Q: What does PBEsol ΔSCF on r2SCAN+rVV10 geometries give for a Cl atom (in Cl3Hf; bonded to Hf; Cl-Hf 2.35 Å) of reacted HfCl4 (split into Cl3Hf (on Hf and O) and Cl (on Hf)) on clean amorphous HfO₂ surface (coverage 0.84 per nm²) (remark: not checked against measurements; one small patch, and a learned potential made the glass; other products may be lower)?
A: The Cl 2p3/2 BE shift (reference: Cl attached to Hf in HfCl₄ vapor) is -2.33 eV.

Q: What does CCSD(T)//ωB97X-D3(BJ) give for the gas-phase dissociative electron attachment e⁻ + Ta(vinyl)Cl4 → TaCl4 + C2H3⁻ (remark: not checked against measurements)?
A: The thermochemical threshold at 0 K is 2.07 eV.

Q: What does RPBE//rev-vdW-DF2 give for MoO₂Cl₂(ads) → MoOCl₂(ads) + O(ads) on Mo(110) at a CO precoverage of 7.1 nm⁻² (1.12 nm² cell) (remark: the top lies below the separated reactants or products)?
A: The ETS − E(gas-phase reactant) is -1.11 eV and the transition-state destabilization relative to the clean surface, both energies referenced to the gas (positive = less stable) is 1.69 eV.

Task: estimate the r2SCAN ΔSCF on r2SCAN+rVV10 geometries result for a surface Zr atom (bonded to 5 O, and to O of the adsorbate; 0.9 Å below the adsorbate-free surface's top heavy atom) beside reacted MeOH (split into CH3O (on Zr) and H (on O)) on bare m-ZrO₂(001) surface (coverage 0.93 per nm²) (remark: its lab check passed, but had no case like this; the surface is metastable, as it has a lower form; other products may be lower; less sure for a transition metal in a compound).
Answer: Zr 3d5/2 relative binding energy (substrate line set to zero) -0.01 eV, initial-state part of BE(Zr 3d5/2) − BE(substrate Zr 3d5/2) -0.13 eV and final-state (screening) contribution to the Zr 3d5/2 binding energy shift from the substrate line 0.12 eV

Q: What does RPBE ΔSCF on r2SCAN+rVV10 geometries give for a C atom (bonded to O and 2 C; one of 3 alike) of intact adsorbed Ir(acac)3 on uncovered (111) face of iridium (coverage 0.63 per nm²) (remark: not checked against measurements; a charge-transfer final state, so the main line may lie higher)?
A: The core-level C 1s binding-energy shift (relative to C bonded to O and 2 C in gaseous Ir(acac)3, after adding the adsorbate-free surface's work function) is 0.05 eV.

Q: What does RPBE on rescaled rev-vdW-DF2 geometries give for subsurface fluorine occupying an interstitial position in Si-terminated IrSi(011) (axes b < a < c, the most weakly bound atom of an adsorbed layer of 5.1 F atoms/nm² (4 per cell), with the others left on the surface, most stable site up to 2.15 Å deep) (remark: the same calculation in rev-vdW-DF2 missed its lab check on pure metals; a host atom moved far off its site)?
A: The energy with respect to surface-adsorbed F is 3.94 eV.

Task: estimate the r2SCAN on HSE06 geometries result for a complex of aluminum replacing silicon and germanium replacing silicon (Al_Si–Ge_Si) in 4H-silicon carbide (4H polytype, charge 0, spin 1/2, on the hexagonal site of Si and the hexagonal site of Si, about C1 symmetry, nucleus: C with 2 Si at 1.84 to 1.85 Å, 1 Ge at 1.95 Å and 1 Al at 1.99 Å, 3.17 Å from the atom with the most spin) (remark: probably depends on the cell's size; in a test radical the isotropic part was over 25% off the all-electron value).
Answer: A_iso(¹³C) 17.4 MHz and dipolar ¹³C hyperfine coupling constant T (A∥ = a_iso + 2T) 12.2 MHz

Q: What does PBE0-D3(BJ)/SMD//B3LYP-D4 with no outer waters give for [Fe(C₂H₈N₂)(H₂O)₄]²⁺ + C₂H₈N₂ = [Fe(C₂H₈N₂)₂(H₂O)₂]²⁺ + 2 H₂O (aqueous) (ligand, in any protonation state: ethylenediamine) (remark: the same calculation in ωB97M-V/SMD missed its lab check; the method's mean absolute error on like measurements is 10.0 log units)?
A: The log₁₀ K_bind (25 °C) is 9.5.

Task: estimate the DD-r2SCAN result for Fe on Zn's site in wurtzite ZnO [P63mc] (net spin 5 μB at charge +1 and 4 μB at charge 0) (remark: from an extrapolated curve; such barriers missed their lab check, and real ones can be far lower).
Answer: Marcus barrier height for electron trapping at the defect with charge +1 0.12 eV and Marcus-theory energy barrier to hole capture, initial charge 0 1.05 eV

Q: What does DFT-LDA give for antipolar orthorhombic (Pbca) ZrO2 with Y on 3.12% of the cation sites and Cl on 1.56% of the anion sites (stress-free, one quasi-random Zr31YO63Cl cell) (remark: not checked against measurements)?
A: The energy relative to the polar orthorhombic Pca2_1 phase is -15.1 meV per formula unit.

Task: estimate the r2SCAN meta-GGA result for N on O's site next to Sn on In's site in InGaZnO4 [P2/m] (with its cations ordered, on the In site with 6 O neighbours at a mean 2.19 Å and the O site with 3 In + 1 Zn neighbours at a mean 2.12 Å, net spin 2 μB at charge +2 and 1 μB at charge +1, in a metastable form at charge +1) (remark: one charge is never the lowest (negative U); the pair isn't bound at some charges; one charge would lose its carrier to a band; from an extrapolated curve; such barriers missed their lab check, and real ones can be far lower).
Answer: electron capture barrier Eb (classical, CCD, initial charge state q = +2) 0.68 eV, Marcus barrier height for electron trapping at the defect with charge +2 0.98 eV, classical thermal barrier for hole capture from the 1D configuration-coordinate model, starting charge state +1 0.38 eV and Marcus-theory energy barrier to hole capture, initial charge +1 0.39 eV

Q: What does HSE06 on r2SCAN geometries give for an O atom (bonded to 2 Ga and 1 Zn; 2.74 Å from the defect) at interstitial H (charge +1; as a hydroxyl; nearest metals Ga at 2.4 Å, Zn at 2.4 Å, Ga at 3.0 Å, Zn at 3.1 Å and Zn at 3.5 Å) in amorphous GaZnO_x (Ga/Zn = 1/1) (remark: such values missed their lab check; a learned potential made the glass)?
A: The ¹⁷O quadrupolar coupling constant C_Q is 3.59 MHz.